Formula & Case & Method & Remark & Closest Ga-O separation at the solute atom [Å] & Closest Ga-Ru separation at the solute atom [Å] & Bader charge of the Ga solute [e] & Voronoi volume VV of solute Ga [Å^3] \\
\hline
gallium at the coincidence-lattice interface between Ru(0001) and the O-terminated (0001) face of α-quartz SiO2 & most favorable segregation site, 1 solute per 0.82 nm², supercell with 13:4 surface cells, rotation angle 13.9°, in-plane strains in SiO2 of -0.9% and -0.9% & r²SCAN & an idealized interface, with no sites tried inside the SiO2 & 1.83 & 2.50 & 1.41 & 11.3 \\